Computed values

When SrFe2Se4 [I-4] is calculated with r2SCAN, the net magnetic moment is 0.00 μB per atom.